First-principles data

At the SevenNet-0 (machine-learned potential) level, Pb3ZnSe2Te2 (space group No. 166) shows an atomic volume of 29 Å³/atom. At the PBEsol level, Li3AuZn (space group C2/c) shows an atomic volume of 15 Å³/atom. At the EAM (force field) level, CoPd5 (space group Cmmm) shows an atomic volume of 14 Å³/atom. According to HSE12s, Ta6V2Pd (space group No. 71) has an atomic volume of 17 Å³/atom.